With RPBE//r2SCAN+rVV10, we obtain for the reaction Si* + F* + Al(CH3)3(g) → Si(CH3)* + AlF(CH3)2(g) at a top Si atom (originally bonded to 3 O and 1 F) on a-SiO2 with 4.1 F/nm² (lateral cell area of 1.45 nm²) (remark: not checked against measurements; one patch of a glass that a learned potential made) a reaction energy of the ligand's uptake of -0.71 eV. With HSE06 on r2SCAN geometries, we obtain for an O atom (bonded to 1 In, 1 Ga and 1 Zn; 3.09 Å from the defect) at an O vacancy holding one H (charge +1; as H on metal; the missing O was bonded to 2 In, 1 Ga and 1 Zn; nearest metals Ga at 1.8 Å, Zn at 2.0 Å, In at 2.5 Å, In at 3.1 Å and In at 3.7 Å) in low-density amorphous InGaZnO4 (5.24 g/cm³) (remark: such values missed their lab check; a learned potential made the glass) a NQCC C_Q for ¹⁷O of 5.50 MHz.